DFT results

product complex for the gas-phase protonolysis reaction IrCl₃ + HI → IrCl₂I + HCl, S = 1 by ωB97X-D3(BJ) -> H–Cl separation for the bond created by the reaction 1.30 Å, H–Cl Mayer BO (bond made in the reaction) 0.91
pre-reaction complex of the gas-phase protolysis MoCl₄ + HN(CH₃)₂ → Mo(N(CH₃)₂)Cl₃ + HCl, S = 1 by ωB97X-D3(BJ) -> H–Cl separation for the bond created by the reaction 2.97 Å, H–Cl Mayer BO (bond made in the reaction) 0.00
pre-reaction complex of the gas-phase protolysis NbCl₅ + CH₃CH(CH₃)OH → Nb(CH₃CH(CH₃)O)Cl₄ + HCl, multiplicity = 1 by ωB97X-D3(BJ) -> H–Cl separation for the bond created by the reaction 2.63 Å, H–Cl Mayer BO (bond made in the reaction) 0.00
intermediate of the gas-phase reaction SiCl(CH3)3 + Si(NH2)4 → Si(CH3)3(NHSi(NH2)3) + HCl, singlet, whose only reacting bonds are the old H-N and the new Si-N; second reactant: a molecular model of an amino group; surface modeled: silicon nitride by ωB97X-D3(BJ) -> H–Cl separation for the bond created by the reaction 1.83 Å, H–Cl Mayer BO (bond made in the reaction) 0.39
transition state of the gas-phase silylation TiCpCl3 + SiH4 → Ti(SiH3)CpCl2 + HCl, reaction path with 2S+1 = 1 by ωB97X-D3(BJ) -> forming H–Cl bond length 1.36 Å, Mayer bond order between the bond-forming H and Cl atoms 0.71
reactant complex (RC) of the protolysis PtCl₂(CO)₂(g) + CH₃OH(g) → Pt(CH₃O)Cl(CO)₂(g) + HCl(g), multiplicity = 1 by ωB97X-D3(BJ) -> H–Cl separation for the bond created by the reaction 2.51 Å, H–Cl Mayer BO (bond made in the reaction) 0.05
saddle point for the gas-phase MoO₂Cl₂ + HCOOH → MoO₂(HCOO)Cl + HCl protonolysis reaction, reaction path with 2S+1 = 1 by ωB97X-D3(BJ) -> forming H–Cl bond length 1.37 Å, Mayer bond order between the bond-forming H and Cl atoms 0.77
gas-phase reaction HCl + Si(NH2)4 → NH3 + SiCl(NH2)3, second reactant: a molecular model of an amino group; surface modeled: silicon nitride by ωB97X-D3(BJ) -> first reactant's reacting H–Cl bond length 1.28 Å, Mayer bond order of the reacting H-Cl bond in the first reactant 0.99, length of the reacting Si–N bond in the second reactant 1.72 Å, Mayer bond order of the reacting Si-N bond in the second reactant 1.18, net atomic charge of Si in the second reactant from Hirshfeld analysis 0.46 e
the transition state of the gas-phase reaction HCl + cyclo[OSiH2OSiH2OSiH2OSiH2] → HOSiH2OSiH2OSiH2OSiH2Cl, singlet path; second reactant: a molecular model of a siloxane ring of four Si; surface modeled: silica by ωB97X-D3(BJ) -> r(H–Cl) for the bond being broken 1.80 Å, order of the breaking hydrogen-chlorine bond from Mayer analysis 0.32, r(Si–O) for the bond being broken 1.78 Å, order of the breaking silicon-oxygen bond from Mayer analysis 0.76, forming H–O bond length 1.05 Å, Mayer bond order between the bond-forming H and O atoms 0.67
product-side complex on the gas-phase pathway from HCl + Si(OCH₃)(OSiH₃)₃ to CH₃OH + SiCl(OSiH₃)₃, singlet; second reactant: a molecular model of a methoxy group; surface modeled: silica by ωB97X-D3(BJ) -> d(H–Cl) for the bond broken by the reaction 2.59 Å, Mayer bond index of the H-Cl bond that the reaction cleaves 0.03, d(Si–O) for the bond broken by the reaction 3.11 Å, Mayer bond index of the Si-O bond that the reaction cleaves 0.00, H–O separation for the bond created by the reaction 0.97 Å, H–O Mayer BO (bond made in the reaction) 0.95
the gas-phase silylation VOCl3 + SiH4 → VO(SiH3)Cl2 + HCl by ωB97X-D3(BJ) -> d(H–Cl) of the new bond in the second product 1.28 Å, Mayer's bond order for the new hydrogen-chlorine bond in the second-listed product 0.99
reactant complex (RC) of the protolysis MoOCl₄(g) + HCOOH(g) → MoO(HCOO)Cl₃(g) + HCl(g), multiplicity = 1 by ωB97X-D3(BJ) -> H–Cl separation for the bond created by the reaction 2.14 Å, H–Cl Mayer BO (bond made in the reaction) 0.12
the transition state of the gas-phase protolysis RuCl4 + CH3OH → Ru(CH3O)Cl3 + HCl, singlet path by ωB97X-D3(BJ) -> forming H–Cl bond length 1.54 Å, Mayer bond order between the bond-forming H and Cl atoms 0.55
pre-reaction complex of the gas-phase protolysis NbCl₅ + (CH₃)₂NNH₂ → Nb(CH₃N(CH₃)NH)Cl₄ + HCl, multiplicity = 1 by ωB97X-D3(BJ) -> H–Cl separation for the bond created by the reaction 2.62 Å, H–Cl Mayer BO (bond made in the reaction) 0.00
saddle point for the gas-phase MoOCl₄ + H₂O₂ → MoO(OOH)Cl₃ + HCl protonolysis reaction, reaction path with 2S+1 = 1 by ωB97X-D3(BJ) -> forming H–Cl bond length 1.50 Å, Mayer bond order between the bond-forming H and Cl atoms 0.58
reactant complex (RC) of the protolysis RhCl₃(g) + HI(g) → RhCl₂I(g) + HCl(g), multiplicity = 1 by ωB97X-D3(BJ) -> H–Cl separation for the bond created by the reaction 3.72 Å, H–Cl Mayer BO (bond made in the reaction) 0.00
the reactant complex of the gas-phase protolysis SiH2Cl2 + N2H4 → SiH2ClNHNH2 + HCl, singlet by ωB97X-D3(BJ) -> H–Cl separation for the bond created by the reaction 2.63 Å, H–Cl Mayer BO (bond made in the reaction) 0.04
the reactant complex of the gas-phase protolysis MoO2Cl2 + CH3OH → MoO2(CH3O)Cl + HCl, singlet by ωB97X-D3(BJ) -> H–Cl separation for the bond created by the reaction 2.59 Å, H–Cl Mayer BO (bond made in the reaction) 0.00
gas-phase reaction WCl5 + HOSiH2OSiH2OH → W(OSiH2OSiH2OH)Cl4 + HCl, second reactant: a molecular model of a pair of neighbouring silanols; surface modeled: silica by ωB97X-D3(BJ) -> d(H–Cl) of the new bond in the second product 1.28 Å, Mayer's bond order for the new hydrogen-chlorine bond in the second-listed product 0.99
reactant complex (RC) of the protolysis CuCl(g) + HCOOH(g) → Cu(HCOO)(g) + HCl(g), multiplicity = 1 by ωB97X-D3(BJ) -> H–Cl separation for the bond created by the reaction 3.48 Å, H–Cl Mayer BO (bond made in the reaction) 0.03
reactant complex (RC) of the protolysis ScCl₃(g) + HI(g) → ScCl₂I(g) + HCl(g), multiplicity = 1 by ωB97X-D3(BJ) -> H–Cl separation for the bond created by the reaction 4.07 Å, H–Cl Mayer BO (bond made in the reaction) 0.00
transition structure for gas-phase silyl-group transfer between SnCl₄ and SiHCl₃ to form Sn(SiCl₃)Cl₃ and HCl, reaction path with 2S+1 = 1 by ωB97X-D3(BJ) -> forming H–Cl bond length 1.53 Å, Mayer bond order between the bond-forming H and Cl atoms 0.47